At the r2SCAN on HSE06 geometries level, Ga on Zr's site next to Ga on Zr's site in monoclinic ZrO2 (space group P21/c) (charge -1, spin 1/2, about C1 symmetry, nucleus: Ga with 6 O at 1.93 to 2.07 Å, part of the defect, 1.98 Å from the atom with the most spin) (remark: this charge is never the stable one) shows a ⁶⁹Ga quadrupolar coupling constant CQ of 15.0 MHz and a Voronoi spin population of the atom of -0.008 electrons. At the hybrid DFT (HSE06) level, substitutional B on the Si site with added H near the Si4O5N2/Si(001) interface (depth in Si = 1.1 Å, relative to interface 1) (remark: one site in one model; one charge is only metastable; includes a wider rearrangement of the stack; this method missed its lab check) shows an energy of the +2/+1 charge transition level above the valence-band maximum of silicon of 1.74 eV and an energy of the +1/0 charge transition level above the valence-band maximum of silicon of -2.25 eV. According to DD-PBE0 on HSE06 geometries, a defect pair of Se on the As site and the Ga vacancy in cubic gallium monoarsenide (charge -1, spin 1/2, about Cs symmetry, nucleus: As with 4 Ga at 2.45 to 2.49 Å, 4.17 Å from the atom with the most spin, mean of 2 alike) (remark: probably depends on the cell's size) has an arsenic-75 quadrupolar coupling constant CQ of 14.3 MHz and a Voronoi spin population of the atom of 0.040 electrons. According to r2SCAN+rVV10 on rev-vdW-DF2 geometries, an ordered monolayer of the thiol C6H5F9S (R-SH → RS* + H*, R = 1H,1H,2H,2H-perfluorohexyl, H* on a surface anion) on bare m-HfO2(001) surface (remark: this kind of calculation missed its lab check; at one density or more, includes a rearrangement of the surface) has a most stable coverage by energy per molecule (among 1.9, 2.53 and 3.79) of 1.90 molecules/nm². According to hybrid DFT (HSE06), Mo on W's site next to P on Se's site in 2H-WSe2 (space group P63/mmc) (2H polytype, at the measured lattice, charge -1, Cs symmetry) has an average P–W bond length over 2 bonds to the defect P of 2.428 Å. According to HSE06-D3(BJ)//r2SCAN+rVV10, the reaction Hf(CO)* + 4 F* → Hf vacancy + HfF4(CO)(g) at a top Hf atom (originally bonded to 6 F) on amorphous HfOF2 (1.39 nm² cell) (remark: not checked against measurements; a state may be metastable; one site of one small amorphous model) has an energy required for desorption of the etch product of 2.57 eV. At the HSE06 on r2SCAN geometries level, an O atom (bonded to 1 Ga and 3 Zn; 3.61 Å from the defect) at an O vacancy (charge +2; the missing O was bonded to 1 In, 1 Ga and 1 Zn; nearest metals Zn at 1.8 Å, Ga at 2.0 Å, In at 2.6 Å, In at 3.3 Å and In at 3.4 Å) in a-In–Ga–Zn–O with cation ratio In:Ga:Zn = 3:1:2 (remark: such values missed their lab check; a learned potential made the glass; the structure isn't a minimum in HSE06) shows a C_Q(¹⁷O) of -3.25 MHz. At the hybrid DFT (HSE06) level, interstitial Cu in ferroelectric LiTaO3 (space group R3c) (remark: a lower state may be missing; the guest may have taken a host atom's site; this method missed its lab check on levels) shows a FWHM at room temperature of the luminescence from hole capture by a centre of charge +1 of 0.71 eV.